Simulation summary

LDA gives the (001) facet of tetragonal lithium manganese cobalt arsenide (Li2MnCoAs2) (P-4m2) (18.7 Å thick film) (remark: doubtful) an electronic density of states near the Fermi level (within about 0.2 eV) of 0.721 states/eV per atom, a spin polarization ratio near the Fermi energy of -42.31 % and a maximum atom-resolved spin moment of 1.817 Bohr magnetons. PBE gives a (001)-cut slab of ordered In0.5Ga0.5Bi (ca. 15 Å thick, outermost bismuth exchanged for arsenic) an electronic density of states near the Fermi level (within about 0.2 eV) of 0.389 states/eV per atom.